DFT results

compound	symmetry	functional	total magnetic moment per atom [μ_B/atom]
VNbO<sub>4</sub>	Cmmm	PBE	0.3